Simulation summary

Cu vacancy on Al/Cu-terminated D513 Cu2Al3(10-10), ideal bulk truncation, energetically most favorable termination by RPBE (remark: not checked against measurements; its lowest form is Cu vacancy plus Al on Cu's site plus Cu on Al's site; this ideal face wouldn't be stable in equilibrium) -> E$_f$^eff at 300 °C (relative to stoichiometric bulk) -0.06 eV